Simulation summary

r2SCAN run on orthorhombic Zn5MgS6 in C222, -3% [001] uniaxial strain finished: photon energy at which the absorption coefficient reaches 10 μm⁻¹ = 4.266 eV, reflectivity at 589 nm = 17.23 %, 589 nm refractive index = 2.419, extinction coefficient k at 589 nm = 0.000, 193 nm refractive index = 3.055
HSE06 run on 2H-CuYO2 in P63/mmc, biaxially strained by -4.5% in the (0001) plane finished: photon energy at which the absorption coefficient reaches 10 μm⁻¹ = 4.182 eV, reflectivity at 589 nm = 11.57 %, 589 nm refractive index = 2.031, extinction coefficient k at 589 nm = 0.000, 193 nm refractive index = 1.670
LDA run on trigonal BeNa2GeP2 in P3m1 finished: photon energy at which the absorption coefficient reaches 10 μm⁻¹ = 1.925 eV, reflectivity at 589 nm = 40.60 %, 589 nm refractive index = 4.359, extinction coefficient k at 589 nm = 0.797, 193 nm refractive index = 1.268, extinction coefficient k at 193 nm = 2.547
r2SCAN+rVV10 run on 4H-tin disulfide, at 4 gigapascals finished: photon energy at which the absorption coefficient reaches 10 μm⁻¹ = 2.523 eV, reflectivity at 589 nm = 28.59 %, 589 nm refractive index = 3.297, extinction coefficient k at 589 nm = 0.049, 193 nm refractive index = 2.539, extinction coefficient k at 193 nm = 2.531 [experimental value: SnS2 (P-3m1) at ambient pressure: refractive index = 2.16 (at 589 nm, least principal value)]